Ti4CrN4 [I4/m], +3.6% biaxial strain parallel to (001) | DFT-r2SCAN | electronic density of states near the Fermi level (within about 0.2 eV): 0.490 states/eV per atom | spin polarization near EF: 9.50 % | largest single-site spin moment (m_max): 2.652 Bohr magnetons | mean in-plane normal stress in the tension-positive convention: 9.855 GPa
InNbO4 [Cc] | r²SCAN+rVV10 | energy relative to the P2/c ordering: 63.33 meV atom⁻¹
PuRuB4 [Cmmm], uniaxial [010] strain of +3% | DFT-r2SCAN (remark: not the ground state) | total magnetic moment per atom: 0.80 Bohr magnetons per atom
AgPd3Au2Sn8 [Pm] | optB86b-vdW | electronic density of states near the Fermi level (within about 0.4 eV): 0.370 states/eV per atom
LT-TiPtGe, uniaxial [110] strain of -0.75% | DFT (LDA) | directionally averaged hole effective mass (harmonic mean): 0.677 m_e | strain energy: 0.560 meV atom⁻¹ | uniaxial stress σ (positive in tension): -1.349 GPa
C2CuN2Se2 [C2/m], under 0.5 GPa | HSE06+D3(BJ) (remark: doubtful) | theoretical band gap Eg: 0.22 eV
ScBi [Pm-3m] | rMS-RPBEl | formation energy: -0.49 eV per atom
Y3C2 [R-3m], -0.8% biaxial strain parallel to (11-20) | DFT-r2SCAN | electronic density of states near the Fermi level (within about 0.2 eV): 0.274 states/eV per atom
TaHf2S2Se4 [P3m1] | r²SCAN+rVV10 | volume per atom: 23.2 A^3/atom
AsS [F-43m] | PBEsol+D3 (remark: doubtful: it includes the strain energy of another functional's geometry) | formation energy: 0.44 eV per atom [lab value: AsS (realgar (β)): formation enthalpy = -30.9 kJ/mol, or -0.16 eV/atom (298 K)]
Hf4AlC2Te [P-6m2] | PBEsol+SOC | electronic density of states near the Fermi level (within about 0.2 eV): 0.213 states/eV per atom
MgAu2Ga [Fm-3m], using the MgAu2Al cell parameters | DFT-HSE06 (remark: doubtful) | average Fermi velocity: 14.50 10⁵ m/s
Mn5Fe6Si [Immm] | DFT-r2SCAN | volume per atom: 11.4 A^3/atom
BaLaSe2F [P4/nmm] | PET-MAD-S 1.6+D3(BJ) (machine-learned potential) | c11: 89.00 GPa | c12: 34.32 GPa | c13: 31.05 GPa | c33: 58.15 GPa | c44: -4.85 GPa
N [Immm] | r²SCANh | lowest photon energy hν with α ≥ 10 μm⁻¹: 9.785 eV | spectral reflectance at 589 nm: 2.583 % | optical constant n at 589 nm: 1.383 | k (589 nm): 0.000 | optical constant n at 193 nm: 1.474 | k (193 nm): 0.000 [lab value: N2 (solid): refractive index = 1.22 (at 488 nm, 60 K)]
RuTeCl [P1] | optB88-vdW (remark: doubtful: it includes the strain energy of another functional's geometry) | energy relative to the C2/m ordering: -6.489 meV atom⁻¹